| Crystal | Space group | Case | Functional | Remark | Electron effective mass [m_e] |
|---|---|---|---|---|---|
| InGaAl₂N₄ | No. 111 | shear strain of +6.75% between the [110] and [001] directions | PBE | - | 0.19 |
| Sc₅InAlN₇ | No. 8 | -2.4% (001) biaxial strain, out-of-plane dimension fixed | r2SCAN | - | 0.42 |
| Cs₂SnGeBr₆ | No. 83 | - | PBEsol | doubtful: the gap is so narrow that the bands may be inverted | 0.07 |
| MgScYO₄ | No. 39 | at 12 GPa | PBE | - | 1.12 |
| defect chalcopyrite HgGa₂S₄ | - | uniaxially strained by +2% along [001] | PBE | - | 0.19 |
| CaSnCl₄ | No. 129 | at 2 GPa | rev-vdW-DF2 | - | 0.56 |
| Cd₂SeTe | No. 8 | - | r2SCAN | - | 0.09 |
| SnSiO4 | P21/c | -1% uniaxial strain along [100] | PBEsol | - | 0.29 |